Simulation summary

1. Y2TaNbO8 [C2]: SevenNet-0 (machine-learned potential) formation energy per atom -3.2 eV per atom
2. LaFeAl4 [Pmma]: optPBE-vdW (remark: doubtful: it includes the strain energy of another functional's geometry) formation energy per atom -0.5 eV per atom
3. C1 La1 Ni2 Sb1 [Cmcm, No. 63]: BEEF-vdW formation energy per atom -0.3 eV per atom
4. O3 Si1 Sr1 [Pna2<sub>1</sub>, No. 33]: r²SCAN formation energy per atom -3.2 eV per atom [measured: O3 Si1 Sr1 (C2/c): formation enthalpy = -371.2 kcal/mol (single crystal, 298 K)]
5. MoRu<sub>2</sub> intermetallic [P6<sub>3</sub>/mmc, No. 194]: HSE06 (remark: doubtful: it includes the strain energy of another functional's geometry) formation energy per atom 0.1 eV per atom
6. tantalum platinum telluride TaPtTe<sub>5</sub> [Cmcm, No. 63], 2D sheet, 1 monolayer: PET-MAD-S 1.6 (machine-learned potential) (remark: doubtful: it includes the strain energy of another functional's geometry) formation energy per atom -0.4 eV per atom
7. Y<sub>2</sub>PtIn intermetallic [P4/mmm, No. 123]: PBEsol formation energy per atom -0.9 eV per atom
8. InAl2GaP2Sb2 [P1]: MS2 (remark: doubtful: it includes the strain energy of another functional's geometry) formation energy per atom -0.3 eV per atom
9. Bi1 S4 Sb1 Sc2 [C2, No. 5]: r²SCAN formation energy per atom -1.4 eV per atom
10. Bi2 Ca1 Cd1 N2 Sr4 [P4/mmm, No. 123]: HSE06 formation energy per atom -0.8 eV per atom
11. calcium gallium silicide Ca<sub>8</sub>Ga<sub>2</sub>Si [C2/m, No. 12]: HSE06 (remark: doubtful: it includes the strain energy of another functional's geometry) formation energy per atom -0.3 eV per atom
12. As2 B8 Bi3 P2 Sb1 [Pm, No. 6]: PBEsol formation energy per atom 0.4 eV per atom